formula & symmetry & case & theory & remark & substitution energy [eV] \\
\hline
orthorhombic ordered Mg$_{0.4}$Cd$_{0.4}$Zn$_{0.2}$S & Imm2 & chlorine at the sulfur position (site 5 of 5), on 1 of 15 sublattice sites & DFT (PBEsol) & - & 1.04 \\
monoclinic Mg$_{2}$Cd$_{3}$HgS$_{6}$ & Cm & arsenic at the sulfur position (next to 3 Cd and 1 Mg), on 1 of 18 sublattice sites & DFT (r2SCAN) & - & 2.79 \\
IrGe4 & P3121 & Mg substituting for Ge (site 2 of 3), 1 in 24 & AM05 & doubtful: it includes the strain energy of another functional's geometry & 0.43 \\
double perovskite calcium orthotellurate & - & hydrogen at the oxygen position (site 2 of 3), on 1 of 24 sublattice sites & MACE-MPA-0 (machine-learned potential) & - & 3.69 \\
monoclinic indium niobate (InNbO$_{4}$) & P2/c & chromium at the indium position, on 1 of 4 sublattice sites & hybrid DFT (HSE06) & - & -1.26 \\
ZnHfN2 & P3m1 & Ge substituting for N (6-fold site), 1 in 18 & DFT (r2SCAN) & doubtful & 4.59 \\
tetragonal BaRh$_{2}$Zn$_{2}$ & I4/mmm & lanthanum at the barium position, on 1 of 5 sublattice sites & BEEF-vdW & doubtful: it includes the strain energy of another functional's geometry & -1.19 \\
trigonal Zr$_{6}$RuBi$_{2}$ & P31m & hafnium at the zirconium position (14-fold site), on 1 of 18 sublattice sites & r2SCAN+SOC & doubtful: it includes the strain energy of another functional's geometry & 0.07 \\